DFT results

Task: estimate the r2SCAN+rVV10 result for the band of the Si-O stretch of OH bonded to Si (mixed with the motion of the slab's own bonds; 3 modes per cell) at the reacting site before the step O-H* + SiH3(NiPr2) → O-SiH3* + HNiPr2 on amorphous SiO2 with 4.1 OH/nm² (cell covering 1.5 square nanometres) (remark: such values missed their lab check in r2SCAN+rVV10; one small patch, and a learned potential made the glass).
Answer: ν̃_harm of the band's lowest-wavenumber component 950 1/cm, ω_harm (highest mode of the band) 979 1/cm, harmonic vibrational frequency for an electric field normal to the surface 973 1/cm and harmonic frequency ω as probed by a surface-parallel IR field 957 1/cm

Task: estimate the r2SCAN+rVV10 result for the band of the scissor of NH2 bonded to Si (6 modes per cell) at the reacting site after the step N-H* + MoCl5 → N-MoCl4* + HCl on β-Si3N4(0001) with 6.0 NH2 and 6.0 NH per nm² (1.5 nm² cell) (remark: such values missed their lab check in r2SCAN+rVV10; the product may have lower forms).
Answer: ν̃_harm of the band's lowest-wavenumber component 1534 1/cm and ω_harm (highest mode of the band) 1556 1/cm

Q: What does r2SCAN+rVV10 give for the band of the rock of CH3 bonded to N (the 3rd highest in wavenumber of 3 such; 2 modes per cell) at the reacting site after the step SiMe3(NMe2) → SiMe3* + NMe2* on p(2×2) buckled-dimer reconstruction of clean Si(100) (cell covering 1.2 square nanometres) (remark: the product may have lower forms)?
A: The ν̃_harm of the band's lowest-wavenumber component is 1075 1/cm and the ω_harm (highest mode of the band) is 1107 1/cm.

Q: What does r2SCAN+rVV10 give for the band of the O-H stretch of weakly hydrogen-bonded OH bonded to two Al (the higher in wavenumber of 2 such; 2 modes per cell) at the reacting site after the step O-H* + MoOCl4 → O-MoOCl3* + HCl on hydroxyl-covered (0001) face of alpha-Al2O3 with 15.3 bridged OH groups/nm² (cell covering 1.4 square nanometres) (remark: such values missed their lab check in r2SCAN+rVV10; the product may have lower forms)?
A: The ν̃_harm of the band's lowest-wavenumber component is 3707 1/cm and the ω_harm (highest mode of the band) is 3718 1/cm.

Q: What does r2SCAN+rVV10 give for the band of the rock of CH3 bonded to N (mixed with the antisymmetric deformation of CH3 bonded to N; the highest in wavenumber of 3 such; 3 modes per cell) at the reacting site after the step O-H* + Hf(NMe2)4 → O-Hf(NMe2)3* + HNMe2 on Ge(100)-2×1 saturated with one OH and one H per dimer (OH groups aligned on one side of the row) (cell covering 1.3 square nanometres) (remark: the product may have lower forms)?
A: The ν̃_harm of the band's lowest-wavenumber component is 1265 1/cm, the ω_harm (highest mode of the band) is 1282 1/cm, the harmonic vibrational frequency for an electric field normal to the surface is 1282 1/cm and the harmonic frequency ω as probed by a surface-parallel IR field is 1275 1/cm.